Simulation summary

CuBe2BS4(110) slab (#121)
functional: r²SCAN
surface energy per unit area: 0.58 J/m²

K2IrTaO6 (Fm-3m), (100) surface
functional: r²SCAN
surface energy per unit area: 1.04 J/m²

Hg2GeSe4(110) slab (#121)
functional: r²SCAN+rVV10
surface energy per unit area: 0.41 J/m²

CaMn4O5(120) slab (#82)
functional: r²SCAN+U
surface energy per unit area: 1.06 J/m²